Calculated properties

[DFT (PBEsol)] tetragonal CoNi2CuAl4 [No. 99], neutral point defect V_Ni (site 1 of 2), 32-site supercell: density of states within about 0.4 eV of the Fermi energy = 0.382 states/eV per atom, spin polarization around the Fermi energy = 4.40 %, total spin magnetic moment of the cell = 1.469 Bohr magnetons, largest local magnetic moment (spin contribution) = 0.444 Bohr magnetons
[GAM] hexagonal CaPt4Ga6 [No. 187], point defect Ag_Pt (10-fold site), 1 out of 12: density of states within about 0.4 eV of the Fermi energy = 0.354 states/eV per atom
[DFT (PBEsol)] tetragonal ZrTa2Ir9 [No. 123], neutral point defect V_Ir (site 2 of 4), 24-site supercell: density of states within about 0.4 eV of the Fermi energy = 0.615 states/eV per atom
[DFT (r2SCAN)] trigonal TiMoAlN [No. 164], neutral point defect Al_Ti, 32-site supercell: density of states within about 0.4 eV of the Fermi energy = 0.586 states/eV per atom
[HSE06+D3(BJ)] trigonal Ta2WMoS8 [No. 156], neutral point defect Mo_Ta (site 1 of 2), 48-site supercell: density of states within about 0.4 eV of the Fermi energy = 0.238 states/eV per atom
[N12] monoclinic YSc5P6 [No. 12]: density of states within about 0.4 eV of the Fermi energy = 0.144 states/eV per atom
[EV93] D03-ordered Fe3Al: density of states within about 0.4 eV of the Fermi energy = 0.890 states/eV per atom, spin polarization around the Fermi energy = -40.68 %, largest local magnetic moment (spin contribution) = 2.385 Bohr magnetons [experiment: ordered moment 2.14 μB (D03, for Fe, the other Fe site, not Fe1)]
[r2SCAN+SOC] delafossite PdCoO2 [No. 166], point defect Rh_Pd, 25% Rh substitution: density of states within about 0.4 eV of the Fermi energy = 0.314 states/eV per atom
[DFT (PBEsol)] trigonal Hf3Ti3Ge2Si [No. 157], neutral point defect Hf_Ti, 27-site supercell: density of states within about 0.4 eV of the Fermi energy = 0.630 states/eV per atom
[rVV10] Ta2Mo3S10 [Cm]: density of states within about 0.4 eV of the Fermi energy = 0.385 states/eV per atom, polycrystalline shear modulus in the Voigt-Reuss-Hill approximation = 34.00 GPa, Hill Young's modulus EH = 84.96 GPa, isotropic Poisson ratio (VRH) = 0.249
[r2SCAN+rVV10] trigonal MnNiSe2 [No. 164], neutral point defect Se_Ni, 36-site supercell: density of states within about 0.4 eV of the Fermi energy = 0.599 states/eV per atom, spin polarization around the Fermi energy = -30.80 %, total spin magnetic moment of the cell = 56.43 Bohr magnetons, largest local magnetic moment (spin contribution) = 4.527 Bohr magnetons
[DFT (r2SCAN)] rhombohedral La2BiS [No. 166]: density of states within about 0.4 eV of the Fermi energy = 0.453 states/eV per atom